DFT results

1. YHfNi [P4/nmm]: DFT (r2SCAN) shear modulus 36.0 GPa, Young's modulus 95.5 GPa, Poisson ratio 0.32, density 8.40 g/cm³, hydrostatic bulk modulus 91.0 GPa, universal anisotropy index 0.13
2. CuPt2Ge4 [R-3m, rhombohedral]: DFT (r2SCAN) states at the Fermi level 0.36 per eV per atom
3. SrTe3 [P4/mmm, tetragonal]: r²SCAN+rVV10 interband ε2 (3 eV) 1.2, interband ε2 (5 eV) 3.9
4. MnZn6Ga2 [C2/m]: DFT (r2SCAN) field gradient Vzz (Mn) 0.60 ×10²¹ V/m², field gradient's asymmetry (Mn) 0.72, quadrupole coupling size (Mn) 4.80 MHz, highest NQR line (Mn) 1.33 MHz, field gradient Vzz (Ga) 3.97 ×10²¹ V/m², field gradient's asymmetry (Ga) 0.15
5. Ca2AuSi3 [Fmmm]: DFT (r2SCAN) volume 21 Å³ per atom
6. ScYCS [R3m, rhombohedral]: DFT (r2SCAN) interband ε2 (3 eV) 5.1, interband ε2 (5 eV) 8.1
7. Au3Zn4 [Immm]: DFT (r2SCAN) elastic constant (C44) 46.7 GPa, elastic constant (C55) 41.9 GPa, elastic constant (C66) 32.7 GPa
8. HfZn5 [Cmmm]: DFT (r2SCAN) interband ε2 (0.5 eV) 39, interband ε2 (0.75 eV) 32, interband ε2 (1 eV) 30, interband ε2 (1.25 eV) 27, interband ε2 (1.5 eV) 25, interband ε2 (2 eV) 20
9. NiTa2B2 [Immm, orthorhombic]: DFT (r2SCAN) unscreened plasma energy of free electrons 4.59 eV, least unscreened plasma energy over polarisations 3.82 eV, lowest plasmon 22.60 eV, sunlight absorbed by an opaque piece 45 %, daylight through a 10 nm film 28 %, width of hyperbolic range 0.00 eV
10. NiAsO2 [P1, triclinic]: hybrid DFT (HSE06) sizes of the largest moments within atomic spheres (Ni) 1.65 μB
11. GaMn4Hf [F-43m, cubic]: DFT (r2SCAN) nearest neighbours (Mn–Mn) 2.45 Å, nearest neighbours (Mn–Ga) 2.90 Å, nearest neighbours (Hf–Mn) 2.91 Å
12. TcBa2K3O6 [C2/m, monoclinic]: DFT (r2SCAN) formation energy -2.0 eV per atom
13. CaHf2Zr3N6 [C2/m]: DFT (r2SCAN) (remark: metallic, and in good metals electrons carry most of the heat) bulk over shear modulus 1.41, longitudinal sound speed 7.37 km/s, transverse sound speed 4.45 km/s, mean sound speed 4.92 km/s, Debye temperature 637 K, minimum lattice thermal conductivity 1.7 W/(m K)
14. Fe9LaSi4 [I4/mcm, tetragonal]: DFT (r2SCAN) states at the Fermi level 0.67 per eV per atom
15. IrRuO4 [I41md, tetragonal]: DFT (r2SCAN) plasma frequency 1.98 eV, rms Fermi velocity 2.77 ×10⁵ m/s, resistivity times mean free path 39.5 ×10⁻¹⁶ Ω m², lowest plasma frequency 1.42 eV, highest plasma frequency 2.21 eV, resistivity times mean free path along best axis 35.7 ×10⁻¹⁶ Ω m²
16. SrCaS2 [P4/mmm]: r²SCAN+rVV10 electron mass (in the ab plane) 0.42 m_e, electron mass (along c) 0.43 m_e
17. Rh9CrWV [R3m, rhombohedral]: DFT (r2SCAN) plasma frequency 4.19 eV, rms Fermi velocity 3.62 ×10⁵ m/s, resistivity times mean free path 11.0 ×10⁻¹⁶ Ω m², lowest plasma frequency 3.12 eV, highest plasma frequency 4.64 eV, resistivity times mean free path along best axis 9.29 ×10⁻¹⁶ Ω m²
18. GaCd3BiO6 [R3m, rhombohedral]: DFT (r2SCAN) nearest neighbours (Ga–O) 1.88 Å, nearest neighbours (Cd–O) 2.18 Å, nearest neighbours (Bi–O) 2.39 Å
19. AgNiSO4F [P-1, triclinic]: hybrid DFT (HSE06) sizes of the largest moments within atomic spheres (Ni) 1.73 μB
20. Bi2Sn6Pd [P-62m, hexagonal]: r²SCAN+rVV10 (remark: elastically unstable) density 8.43 g/cm³
21. RbNpCl5 [C2/c]: r²SCAN+U sizes of spin moments (with spin-orbit coupling, Np) 2.70 μB
22. Sn2Ge2O7 [P-1, triclinic]: DFT (r2SCAN) mean Bader charge (Sn) 2.08 e, mean Bader charge (Ge) 2.49 e, mean Bader charge (O) -1.31 e
23. Ca2Ge2Bi [P4/mbm]: r²SCAN+rVV10 interband ε2 (3 eV) 11, interband ε2 (5 eV) 6.1
24. FeGdSi [P4/nmm, tetragonal]: DFT (r2SCAN) resistivity times mean free path along worst axis 34.3 ×10⁻¹⁶ Ω m², spin polarisation of current -8 %
25. NpLi2F8 [I4/mmm, tetragonal]: DFT (r2SCAN) effective density of valence states at 300 K 8.5e+20 per cm³, distance to the next valence band of its spin 1.18 eV, distance to the valence top of the other spin 1.19 eV
26. Nb2CuLaO7Br [P4/mmm, tetragonal]: DFT (r2SCAN) net magnetic moment 0.0 μB per atom
27. Cu3Rh [C2/m, monoclinic]: DFT (r2SCAN) volume 12 Å³ per atom
28. AuYSi [P63/mmc, hexagonal]: hybrid DFT (HSE06) computed band gap 0.0 eV
29. YbSrI4 [P2/m, monoclinic]: r²SCAN+rVV10 mean Bader basin volume (Sr) 20.2 Å³, mean Bader basin volume (Yb) 18.2 Å³, mean Bader basin volume (I) 53.1 Å³
30. Ni3Sc5 [P63/mcm, hexagonal]: DFT (r2SCAN) interband ε2 (0.5 eV) 98, interband ε2 (0.75 eV) 60, interband ε2 (1 eV) 42, interband ε2 (1.25 eV) 29, interband ε2 (1.5 eV) 24, interband ε2 (2 eV) 18
31. Mn3CrTe8 [R-3m]: r²SCAN+rVV10 bulk modulus 31 GPa
32. ZnAu11La [C2/m, monoclinic]: DFT (r2SCAN) absorption of a small sphere in water (400 to 700 nm) 24 μm²/μm³, absorption of a small sphere in water (700 to 1350 nm) 3.6 μm²/μm³